## rutile TiO2 with 2 Al for Ti and 1 O vacancy in 8 formula units, lowest arrangement found, (101) film at +1% biaxial strain, space group P1, the ideal rutile cell's axes, single domain at 0 K and fixed strain
LDA results
remark: the same calculation in r2SCAN+rVV10 missed its lab check; r2SCAN+rVV10 missed a lab check of how strain shifts anatase's soft mode; undoped rutile TiO2 comes out much too soft
induced out-of-plane polarisation at a field of 1 MV/cm, in the softer sense: 5.24 μC cm⁻²
out-of-plane energy storage density at 1 MV/cm (softer polarity): 2.61 J/cm³

## anatase (TiO₂)_8 containing 1 substitutional Hf at Ti positions, (101) film at -2% biaxial strain, space group Cm, the ideal anatase cell's axes, single domain at 0 K and fixed strain
PBEsol results
remark: the same calculation in r2SCAN+rVV10 missed its lab check; the cell is polar, so this may be a frozen ferroelectric's response; r2SCAN+rVV10 missed a lab check of how strain shifts anatase's soft mode
induced out-of-plane polarisation at a field of 1 MV/cm, in the softer sense: 7.87 μC cm⁻²
out-of-plane energy storage density at 1 MV/cm (softer polarity): 4.19 J/cm³

## perovskite SrTiO₃ with 3 Sr replaced by Ba in a supercell of 4 formula units, lowest arrangement found, (111) film at +2% biaxial strain, space group Pm, pseudocubic axes a ≤ b ≤ c, single domain at 0 K and fixed strain
LDA results
remark: the same calculation in r2SCAN+rVV10 missed its lab check; for one orientation of the dopants; the cell is polar, so this may be a frozen ferroelectric's response; r2SCAN+rVV10 missed a lab check of how strain shifts anatase's soft mode; omits the quantum motion that keeps real SrTiO3 non-polar
induced out-of-plane polarisation at a field of 1 MV/cm, in the softer sense: 5.34 μC cm⁻²
out-of-plane energy storage density at 1 MV/cm (softer polarity): 2.72 J/cm³

## perovskite SrTiO3 with 1 Zr for Ti in 4 formula units, (001) film at +3% biaxial strain, space group P1, pseudocubic axes a ≤ b, single domain at 0 K and fixed strain
LDA results
remark: the same calculation in r2SCAN+rVV10 missed its lab check; for one orientation of the dopants; seems to include a switch that may be irreversible; the cell is polar, so this may be a frozen ferroelectric's response; r2SCAN+rVV10 missed a lab check of how strain shifts anatase's soft mode; omits the quantum motion that keeps real SrTiO3 non-polar
induced out-of-plane polarisation at a field of 1 MV/cm, in the softer sense: 12.96 μC cm⁻²
out-of-plane energy storage density at 1 MV/cm (softer polarity): 3.14 J/cm³

## Al-doped rutile TiO₂ with 2 Al replacing Ti and 1 O vacancy per 16 formula units, lowest arrangement found, (101) film strained 50% of the way to the lattice of RuO2, space group P1, the ideal rutile cell's axes, single domain at 0 K and fixed strain
PBEsol results
remark: the same calculation in r2SCAN+rVV10 missed its lab check; the rutile cell can't hold a distortion that may lower it; for one orientation of the dopants; seems to include a switch that may be irreversible; the cell is polar, so this may be a frozen ferroelectric's response; r2SCAN+rVV10 missed a lab check of how strain shifts anatase's soft mode; undoped rutile TiO2 comes out much too soft
induced out-of-plane polarisation at a field of 1 MV/cm, in the softer sense: 27.97 μC cm⁻²
out-of-plane energy storage density at 1 MV/cm (softer polarity): 5.21 J/cm³